First-principles data

K2Hg3Ge2S8 in C2
functional: r2SCAN
r2SCAN electronic dielectric constant: 5.10

Ca4Ta2O9 in P-3c1
functional: r2SCAN
r2SCAN electronic dielectric constant: 3.64